Calculated properties

Formula; Space group; Theory; Result; experiment
CdAs₂; I4₁22; r2SCAN+rVV10; "theoretical density 5.83 g/cc; E_compound − E_competing phases -25 meV per atom; atomisation energy per atom 2.62 eV atom⁻¹"; density = 5.8 g/cm³ (directly measured)
keatite (SiO₂); -; GGA-PBEsol; "theoretical density 2.31 g/cc; E_compound − E_competing phases 9 meV per atom"; SiO2 (amorphous, fused quartz glass): density = 2.2 g/cm³ (293 K)
KTaO₃; Pm-3m; r2SCAN meta-GGA; "theoretical density 7.01 g/cc; E_compound − E_competing phases -86 meV per atom; atomisation energy per atom 6.39 eV atom⁻¹"; density = 7.012 g/cm³ (cubic perovskite)
Ta4OsC3; P63/mmc; r2SCAN meta-GGA; "theoretical density 15.77 g/cc; E_compound − E_competing phases 69 meV per atom; atomisation energy per atom 8.41 eV atom⁻¹; Fermi-level density of states 0.44 per eV per atom"; -